bare W(110), surface W atom (bonded to 10 W, and to 2 O and Mo of the adsorbate; 0.1 Å above the adsorbate-free surface's top heavy atom) beside intact adsorbed MoO2Cl2, coverage 0.88 per nm²
functional: PBEsol ΔSCF on r2SCAN+rVV10 geometries
remark: its lab check passed, but had no case like this; partly dissociated, with a bond stretched by over 18%; at best metastable, as a reacted form is lower
core-level W 4f7/2 binding energy (from the Fermi level, calibrated to one measured line): 31.62 eV
core-level W 4f7/2 binding-energy shift (relative to the substrate's own line): 0.22 eV

W(110)/a-HfO2/W(110) (+6.2 O/nm²), W atom (bonded to 2 O at 2.14 to 2.23 Å and 6 W at 2.60 to 3.35 Å; in the electrode's outer plane) in a stack
functional: r2SCAN ΔSCF
remark: atoms' shifts narrowly missed their lab check; one small model of the interface; the stack has a lower, rebuilt form
core-level W 4f7/2 binding energy (from the Fermi level, calibrated to one measured line): 31.41 eV
core-level W 4f binding-energy shift (relative to the mean line inside the electrode): 0.33 eV

amorphous SiO2 between W(110) electrodes with 1.8 more O per nm², W atom (bonded to 2 O at 2.14 Å and 9 W at 2.64 to 3.20 Å; in the electrode's outer plane) in a stack
functional: LAK ΔSCF on r2SCAN geometries
remark: atoms' shifts narrowly missed their lab check; one small model of the interface; the stack has a lower, rebuilt form
core-level W 4f7/2 binding energy (from the Fermi level, calibrated to one measured line): 31.25 eV
core-level W 4f binding-energy shift (relative to the mean line inside the electrode): 0.07 eV